Computed values

According to PET-OMAD-S (machine-learned potential), neutral In_i in In6Al (C2/m) (35-atom cell, Al-rich) has an E_f of 0.76 eV. At the PET-OMat-S (machine-learned potential) level, HfNi2Sb (P63/mmc) shows an average volume per atom of 15.9 Å³/atom.